Calculated properties

formula	symmetry	functional	nearest-neighbour Os–O distance [Å]	nearest-neighbour Cr–O distance [Å]
OsCrO₄	Cmmm	r²SCAN+U	1.88	1.95